First-principles data

[the RPA on formation and cohesion (on r2SCAN's orbitals)] rocksalt lead polonide: cohesive energy in the random-phase approximation = 2.96 eV/atom, RPA energy of formation ΔEf = -0.332 eV/atom
[PBEsol] hexagonal Th₂NbB₆C₃ (space group P6/mmm, No. 191): formation energy per atom = -0.58 eV/atom
[r²SCAN] cubic CaTh₃N₄ (space group Pm3̄m, No. 221), (1 1 0) face: work function φ = 2.27 eV
[r²SCAN] tetragonal Sc₅ZrCu₄ (space group P4/mmm, No. 123): volume = 18.3 Å³/atom